{"formula": "Rh3Zn5", "sg": "Cmmm", "xc": "r²SCAN", "density [g/cm³]": 9.86, "energy above competing phases [meV/atom]": 3, "cohesive energy [eV/atom]": 3.39, "states at Fermi level [per eV per atom]": 0.25}
{"formula": "Ta11V4", "sg": "P42/mnm", "xc": "MS2", "density [g/cm³]": 14.56, "states at Fermi level [per eV per atom]": 0.90}
{"formula": "PrLu8Y7O16(O2)8", "sg": "Cm", "xc": "r²SCAN", "density [g/cm³]": 7.33, "energy above competing phases [meV/atom]": 23}
{"formula": "AgCdGaTe3", "sg": "C222_1", "xc": "r²SCAN", "density [g/cm³]": 5.79, "energy above competing phases [meV/atom]": 8, "cohesive energy [eV/atom]": 2.67}
{"formula": "Fe7Co24Sn", "sg": "Pm-3m", "xc": "r²SCAN", "density [g/cm³]": 8.83, "energy above competing phases [meV/atom]": 121, "cohesive energy [eV/atom]": 4.64, "states at Fermi level [per eV per atom]": 0.49}
{"formula": "wurtz-kesterite Cu2ZnSnS4", "xc": "r2SCAN+rVV10", "density [g/cm³]": 4.66, "energy above competing phases [meV/atom]": 11, "cohesive energy [eV/atom]": 3.78, "experiment": "Cu2ZnSnS4 (kesterite, I-4): density 4.547 g/cm³ (powder, X-ray density, X-ray diffraction)"}
{"formula": "TiV7", "sg": "R-3m", "xc": "r²SCAN", "density [g/cm³]": 5.96, "energy above competing phases [meV/atom]": 28, "cohesive energy [eV/atom]": 4.65, "states at Fermi level [per eV per atom]": 1.36}
{"formula": "SrRuGe", "sg": "P4/nmm", "xc": "r²SCAN", "density [g/cm³]": 6.24, "energy above competing phases [meV/atom]": -9, "cohesive energy [eV/atom]": 4.52, "states at Fermi level [per eV per atom]": 0.23}